First-principles data

Calculations on vanadium on the indium site in ZnInGaO4 [R3m] (ordered cell, defect charge +1, 1 unpaired e⁻, free-carrier scattering omitted, nd = 1e20 cm⁻³, isotropic average) with PBEsol (partly with r2SCAN force constants) + T-matrix and Boltzmann transport (remark: the same calculation in r2SCAN missed its lab check on dopants that give free carriers; the defect's scattering is probably a little low; leaves out scattering by the defect's spin or reorientation; the change in the bonds probably reaches beyond the atoms calculated; the real, disordered material conducts heat much less well; sensitive to a small gap between the defect's levels) yield a kL (T = 200 K) of 30.4 W/m·K, a kL (T = 400 K) of 13.8 W/m·K and a kL (T = 600 K) of 9.07 W/m·K.
Calculations on the reaction Si-O + CH3OH → Si-OCH3 + H-O of one molecule with one Si-O bond in porous organosilicate glass (SiCOH) with two methyl groups to three Si (modelled as Si27C18O45H54) (at one 1.62 Å bond picked as typical, with the attacked Si bonded to 3 O and 1 C, and the leaving O to 2 Si at an angle of 139° to the bond, at the transition state) with r2SCAN+rVV10 (remark: the glass is a bond-switching model) yield a net atomic charge on the attacked Si (Bader) of 3.14 e, an atoms-in-molecules (AIM) net charge of the leaving oxygen of -1.53 e, a net Bader charge on the reacting molecule's O of -1.34 e and a net Bader charge on the transferring H of 0.66 e.
Calculations on the germanium-magnesium pair (Ge_Ga–Mg_Ga) in GaN (charge 0, C1 symmetry, local vibrational mode: the 3rd highest of 4, in a phonon gap) with HSE06 at r2SCAN's lattice (remark: its lab check passed, but had no case like this) yield a harmonic vibrational frequency of 370 1/cm.
Calculations on the reaction Ir(C2H4)2(acac)* → Ir(C2H4)(acac)* + C2H4* on Ir(111) precovered with 5.6 CO per nm² (1.61 nm² cell, acac: acetylacetonate) with rev-vdW-DF2 (remark: this method missed its lab check on clean surfaces' barriers) yield an activation energy from the adsorbed reactant of 0.66 eV and a transition-state energy relative to the gas-phase reactant of -0.96 eV.
Calculations on the reaction Ru(EtCp)(dmpd)* → Ru(cyclo[C(CH2CH3)CCHCHCH])(dmpd)* + H* on Ru(10-15) precovered with 11.8 H per nm² (1.69 nm² cell, dmpd: 2,4-dimethylpentadienyl) with harmonic transition-state theory on rev-vdW-DF2 (remark: this method missed its lab check on clean surfaces' barriers; the barrier may be far too high, as the path may not begin at the reactant's lowest pose; may be too fast, as any rise to the separated fragments isn't counted) yield a log10 of the forward rate coefficient in s⁻¹ at 200 °C of 4.0, a log10 of the forward rate coefficient in s⁻¹ at 300 °C of 5.5, a log10 of the forward rate coefficient in s⁻¹ at 400 °C of 6.7 and a log10 of the reactive uptake coefficient at 300 °C, excluding site blocking by the layer of 0.0.
Calculations on grain boundary diffusion of S along the Σ5 (310)[001] symmetric tilt grain boundary in fcc Au with GGA-PBEsol (remark: the same calculation in r2SCAN missed its lab check) yield a segregation energy relative to the most stable site in bulk Au (negative = favourable) of -0.96 eV.
Calculations on the CH3CHO* → CH3CO* + H* step on the (001) face of Al/Cu-terminated η2-CuAl, indexed with b < c < a with RPBE//rev-vdW-DF2 (remark: not checked against measurements) yield a reaction energy with each species adsorbed separately of 0.42 eV.
With optB88-vdW//rev-vdW-DF2, we obtain for the dissociation of adsorbed H2O2 to adsorbed OOH and H on Rh(111) with 1.9 preadsorbed acetylacetonate ligands per nm² (1.57 nm² cell, acac: acetylacetonate) (remark: the same calculation in rev-vdW-DF2 missed its lab check on clean surfaces' barriers; an adsorbed state may be short-lived; only an estimate, as no saddle converged; a reactant or product has no intact minimum; further bonds break past the saddle) an activation energy from the adsorbed reactant of 0.59 eV.